Q: What does HSE06-D3//r2SCAN+rVV10 give for Hf(NMe2)4 adsorbed on hydroxylated β-Ga2O3(010), with 5.8 terminal OH and 5.8 bridging OH per nm² (coverage 0.73 per nm², reacted: HfC8H26N4 (with H2 from the surface, on O)) (remark: not checked against measurements; other products may be lower)?
A: The adsorption energy of the reacted state relative to the gas-phase molecule (negative if exothermic) is -3.10 eV.

Q: What does DFT-r2SCAN give for a Ga atom (bonded to 4 O; to 5 O without the defect; 3.37 Å from the defect) at interstitial H (charge +1; as a hydroxyl; nearest metals Zn at 2.3 Å, Zn at 2.6 Å, Zn at 2.6 Å, In at 2.7 Å and In at 2.8 Å) in non-crystalline In–Ga–Zn oxide with [In]:[Ga]:[Zn] = 1:1:2 (remark: not checked against measurements; a learned potential made the glass; without the cell's charged background, about 0.2 eV higher per unit of positive charge; with the core hole its sign may differ)?
A: The initial-state contribution to the Ga 1s binding energy shift from the average over Ga atoms in the defect-free film is -0.04 eV and the initial-state Ga 1s core-level binding energy shift relative to the same atom in the defect-free structure is 0.08 eV.

Q: What does optB88-vdW//rev-vdW-DF2 give for surface-bound MoO(HCl)(NH2) on (001)-oriented, Mo/N-terminated beta-phase Mo2N (remark: the same calculation in rev-vdW-DF2 missed its lab check; some starts fell apart, so it may be short-lived)?
A: The E_f [Mo(s)/HCl(g)/NH3(g)/H2O(g)/H2(g) references] is -1.68 eV.

Task: estimate the DFT-HSE06 result for the Ca_Pb defect in orthorhombic perovskite PbZrO3 [No. 55] (on the 4h site with 8 O neighbours at a mean 2.73 Å, with the pure elements as reservoirs) (remark: not checked against measurements).
Answer: ΔHf (EF = E_VBM + Eg/2) -4.13 eV, equilibrium charge state for a mid-gap Fermi level 0.00 e, ΔEf(q = +2) with the Fermi energy at the VBM -5.00 eV, ΔEf(q = 0) with the Fermi energy at the VBM -4.13 eV and ΔEf(q = -2) with the Fermi energy at the VBM 3.40 eV

Task: estimate the r2SCAN-D4//ωB97X-D3(BJ) result for gaseous WO2(OEt)2 (name: diethoxodioxotungsten) (remark: not checked against measurements).
Answer: vertical IP 9.83 eV, AIE 9.62 eV, adiabatic electron affinity 0.73 eV and vertical electron detachment energy of the anion 1.94 eV

Task: estimate the rev-vdW-DF2 result for I atom transfer from adsorbed SiH2I2 to the Si-terminated (112) surface of tetragonal WSi2, leaving SiH2I* (remark: not checked against measurements).
Answer: energy of reaction with all species adsorbed separately -1.40 eV

Task: estimate the harmonic transition-state theory on r2SCAN+rVV10//rev-vdW-DF2 result for iodine transfer from adsorbed SiClI3 to the Si-terminated TiSi(210) surface (b < c < a setting) to form adsorbed SiClI2 (remark: the same calculation in rev-vdW-DF2 missed its lab check on barriers; it probably has a faster way to split).
Answer: 300 °C reverse rate constant per site at unit coverages, log10(k/s⁻¹) 3.4 and log10 of the reactive sticking coefficient at 300 °C 0.0

Q: What does harmonic transition-state theory on rev-vdW-DF2 give for SiI2CH2CHCH2(ads) → CH2CHCH2(ads) + SiI2(ads) on mixed-terminated (Ni/Si) NiSi(111) (remark: this method missed its lab check on barriers; no saddle was found on the path)?
A: The lg(k_fwd/s⁻¹) at 200 °C is -0.7, the lg(k_fwd/s⁻¹) at 300 °C is 1.8 and the lg(k_fwd/s⁻¹) at 400 °C is 3.6.